We ran r2SCAN meta-GGA on V6Ca10O25 (P-6) (remark: has imaginary modes) and found that its largest ωLO among the polar modes is 934 cm-1.